Calculated properties

A Zn atom (neighbours O at 1.92, 1.93, 1.99 and 2.00 Å; H at 2.12 Å; nearest metal Zn at 2.69 Å; 2.12 Å from the defect) at interstitial H (charge 0; as H on metal; nearest metals Zn at 1.7 Å, Zn at 1.8 Å, Zn at 2.1 Å, Zn at 3.0 Å and Zn at 3.1 Å) in a-InZnO (In:Zn = 1:5) was studied in LAK on r2SCAN geometries (remark: a learned potential made the glass; the structure isn't a minimum in HSE06; the isotropic part lacks core polarization; this form is never the stable one in HSE06), where its isotropic part of the ⁶⁷Zn hyperfine interaction equals -19.7 MHz, its smallest-magnitude principal value of the ⁶⁷Zn hyperfine tensor equals -14.2 MHz, its principal ⁶⁷Zn HFCC (middle in magnitude) equals -18.8 MHz and its principal value of A(⁶⁷Zn) with the largest magnitude equals -26.1 MHz.

A Zn atom (neighbours O at 1.90, 1.96 and 1.96 Å; H at 1.71 Å; nearest metal Zn at 2.69 Å; 1.71 Å from the defect) at interstitial H (charge 0; as H on metal; nearest metals Zn at 1.7 Å, In at 2.0 Å, Zn at 2.7 Å, In at 2.8 Å and Zn at 3.2 Å) in amorphous InGaZnO_x (In/Ga/Zn molar ratio 1/1/4) was studied in LAK on r2SCAN geometries (remark: a learned potential made the glass; the structure isn't a minimum in HSE06; the isotropic part lacks core polarization; this form is never the stable one in HSE06), where its isotropic part of the ⁶⁷Zn hyperfine interaction equals -42.7 MHz, its smallest-magnitude principal value of the ⁶⁷Zn hyperfine tensor equals -35.2 MHz, its principal ⁶⁷Zn HFCC (middle in magnitude) equals -37.4 MHz and its principal value of A(⁶⁷Zn) with the largest magnitude equals -55.5 MHz.

A Zn atom (neighbours O at 1.93, 1.95, 2.01 and 2.07 Å; nearest metal Zn at 3.09 Å; 4.46 Å from the defect) at an O vacancy (charge +1; the missing O was bonded to 1 In, 1 Ga and 2 Zn; nearest metals Ga at 1.8 Å, In at 2.0 Å, Zn at 2.1 Å, Zn at 2.1 Å and Zn at 3.5 Å) in amorphous InGaZnO_x (In/Ga/Zn molar ratio 1/3/6) was studied in LAK on r2SCAN geometries (remark: not checked against measurements; a learned potential made the glass; the isotropic part lacks core polarization; this form is never the stable one in HSE06), where its isotropic part of the ⁶⁷Zn hyperfine interaction equals 13.3 MHz, its smallest-magnitude principal value of the ⁶⁷Zn hyperfine tensor equals 12.2 MHz, its principal ⁶⁷Zn HFCC (middle in magnitude) equals 12.4 MHz and its principal value of A(⁶⁷Zn) with the largest magnitude equals 15.4 MHz.

Within LAK on r2SCAN geometries, a Zn atom (neighbours O at 1.91, 1.92 and 1.96 Å; nearest metal In at 2.81 Å; 2.18 Å from the defect) at an O vacancy (charge +1; the missing O was bonded to 1 In, 1 Ga and 1 Zn; nearest metals In at 1.8 Å, Ga at 2.2 Å, Zn at 2.2 Å, Zn at 2.8 Å and Ga at 3.0 Å) in amorphous InGaZnO4 (cooled at 3 K/ps) (remark: not checked against measurements; a learned potential made the glass; it may ionize in a larger cell; the isotropic part lacks core polarization; this form is never the stable one in HSE06) is found to have an isotropic part of the ⁶⁷Zn hyperfine interaction of 127 MHz, a smallest-magnitude principal value of the ⁶⁷Zn hyperfine tensor of 118 MHz, a principal ⁶⁷Zn HFCC (middle in magnitude) of 120 MHz and a principal value of A(⁶⁷Zn) with the largest magnitude of 143 MHz.

Within DFT-r2SCAN, a Zn atom (neighbours O at 1.97, 1.98, 1.99, 2.20 and 2.33 Å; nearest metal Ga at 2.90 Å; 4.15 Å from the defect) at an O vacancy holding one H (charge 0; as H on metal; the missing O was bonded to 2 Ga and 1 Zn; nearest metals Ga at 1.7 Å, Ga at 1.8 Å, Zn at 2.4 Å, Ga at 2.9 Å and Ga at 3.1 Å) in a-GaZnO (Ga:Zn = 5:1) (remark: not checked against measurements; a learned potential made the glass; the isotropic part lacks core polarization; this form is never the stable one in HSE06) is found to have an isotropic part of the ⁶⁷Zn hyperfine interaction of 9.3 MHz, a smallest-magnitude principal value of the ⁶⁷Zn hyperfine tensor of 8.5 MHz, a principal ⁶⁷Zn HFCC (middle in magnitude) of 8.7 MHz and a principal value of A(⁶⁷Zn) with the largest magnitude of 10.7 MHz.

Within LAK on r2SCAN geometries, the metal with the most spin at an O vacancy (charge +1) in amorphous InGaZnO_x (In/Ga/Zn molar ratio 5/1/6) (remark: not checked against measurements; a learned potential made the glass; the isotropic part lacks core polarization; such forms are almost never the stable ones; most sites may ionize in a larger cell) is found to have an isotropic ⁶⁷Zn hyperfine coupling (mean over 4 sites where that is Zn) of 193 MHz, an isotropic ⁶⁷Zn hyperfine coupling (lowest of 4 sites where that is Zn) of 140 MHz, an isotropic ⁶⁷Zn hyperfine coupling (highest of 4 sites where that is Zn) of 259 MHz, a scatter (1σ) of the isotropic ⁶⁷Zn hyperfine coupling (over 4 sites where that is Zn) of 56 MHz, an isotropic ⁶⁹Ga hyperfine coupling (mean over 5 sites where that is Ga) of 1307 MHz and an isotropic ⁶⁹Ga hyperfine coupling (lowest of 5 sites where that is Ga) of 578 MHz.

Within HSE06 on r2SCAN geometries, a Zn atom (neighbours O at 1.88, 1.91, 2.09 and 2.18 Å; nearest metal Ga at 2.90 Å; 5.64 Å from the defect) at an O vacancy holding one H (charge 0; as H on metal; the missing O was bonded to 1 In and 2 Ga; nearest metals In at 2.0 Å, Zn at 2.2 Å, In at 3.1 Å, Ga at 3.2 Å and Ga at 3.2 Å) in amorphous InGaZnO_x (In/Ga/Zn molar ratio 2/3/1) (remark: not checked against measurements; a learned potential made the glass; the isotropic part lacks core polarization; this form is never the stable one in HSE06) is found to have an isotropic part of the ⁶⁷Zn hyperfine interaction of 32.0 MHz, a smallest-magnitude principal value of the ⁶⁷Zn hyperfine tensor of 22.3 MHz, a principal ⁶⁷Zn HFCC (middle in magnitude) of 30.0 MHz and a principal value of A(⁶⁷Zn) with the largest magnitude of 43.8 MHz.

Within DFT-r2SCAN, a Zn atom (neighbours O at 1.95, 1.98 and 2.01 Å; nearest metal Zn at 2.88 Å; 1.91 Å from the defect) with the most spin in its sphere at an O vacancy (charge +1; the missing O was bonded to 4 Zn; nearest metals Zn at 1.9 Å, Zn at 2.1 Å, Zn at 2.3 Å, Zn at 2.4 Å and Zn at 3.4 Å) in a-InZnO (In:Zn = 1:3) (remark: not checked against measurements; a learned potential made the glass; the structure isn't a minimum in HSE06; it may ionize in a larger cell; the isotropic part lacks core polarization; this form is never the stable one in HSE06) is found to have an isotropic part of the ⁶⁷Zn hyperfine interaction of 263 MHz, a smallest-magnitude principal value of the ⁶⁷Zn hyperfine tensor of 254 MHz, a principal ⁶⁷Zn HFCC (middle in magnitude) of 256 MHz and a principal value of A(⁶⁷Zn) with the largest magnitude of 278 MHz.